With DFT (PBEsol), we obtain for CoNi2Al3 (space group P-3m1) (remark: doubtful: it includes the strain energy of another functional's geometry) an alloy formation enthalpy from the Pm-3m parent compounds NiAl and CoAl of 23.64 meV per atom.

Calculations on Al3Co2Ni (space group P-3m1) with PET-OMat-S (machine-learned potential) yield an alloy formation enthalpy from the Pm-3m parent compounds NiAl and CoAl of 23.05 meV per atom.